Calculated properties

With SevenNet-l3i5 (machine-learned potential), we obtain for a Ni3Rh(10-10) slab (P6_3/mmc, hexagonal) (8.8 Å thin film) a surface energy of 2.09 J/m².
With r²SCAN+D3(BJ)-ATM, we obtain for the (010) surface of Ba6NO3F2 (C2/m) (11.7 Å film) a work function of 2.37 eV.
Calculations on a neutral vacancy on the Pt sublattice (next to 8 Al, 1 Ni and 5 Pt) in Al6Ni3Pt2Ir (P4mm, tetragonal) (simulation box of 48 atoms) with optB86b-vdW (remark: doubtful: a reported test of magnetic order or of stability may not show what is said of it) yield a density of states within about 0.4 eV of the Fermi level of 0.368 states/eV per atom.
With rMS-RPBEl, we obtain for a neutral vacancy on the Zn sublattice in ordered Mg0.8Zn0.2Rh (P4/mmm, tetragonal) (40-atom supercell, referenced to the pure elements) (remark: doubtful: it includes the strain energy of another functional's geometry) a formation energy of 3.05 eV.
With DFT (LDA), we obtain for L12 PtNi3 (Pm-3m) a density of states within about 0.4 eV of the Fermi level of 1.636 states/eV per atom, a spin polarisation near the Fermi level of -40.13 % and a largest spin moment on one atom of 0.634 μB.
With PBEsol+DMFT, we obtain for a neutral vacancy on the O sublattice (next to 2 Fe and 1 Sc) in Fe2BiScO6 (Amm2, orthorhombic) (simulation box of 30 atoms) (remark: not the ground state) a largest lasting moment of a d shell in the paramagnet of 4.681 μB and a largest instantaneous moment of a d shell of 4.711 μB.
Calculations on the (100) surface of CaCoNiGe2 (I-4m2) (7.9 Å film) with DFT-r2SCAN yield a surface energy of 1.44 J/m².
Calculations on a Zn dopant on a Mg site in MgCaP (I4/mmm, tetragonal) (site fraction 1/10) with r²SCAN+SOC (remark: doubtful: it includes the strain energy of another functional's geometry) yield a substitution energy of 0.46 eV.
Calculations on a neutral vacancy on the Zn sublattice in a sheet of ZnPbTe2 (simulation box of 36 atoms) with DFT-HSE06 (remark: doubtful) yield an ionization potential of 5.77 eV.
Calculations on a N dopant on an O site in VTiO3 (R-3, rhombohedral) (site fraction 1/24) with r²SCAN+rVV10 (remark: doubtful: the moment doesn't fit the electron count, so bands are partly filled on this k-mesh) yield a net spin moment of the cell of 0.556 μB and a largest spin moment on one atom of 1.984 μB.
With DFT (LDA), we obtain for a Co dopant on an Ir site in IrCaP (P2_13, cubic) (site fraction 1/8) a density of states within about 0.4 eV of the Fermi level of 0.263 states/eV per atom.
Calculations on WV3Ta2 (R-3m, rhombohedral) with DFT-PBEsol (remark: doubtful: the average over energy may be far from the value at the Fermi level itself, and can even change the other way) yield a density of states within about 0.4 eV of the Fermi level of 0.727 states/eV per atom.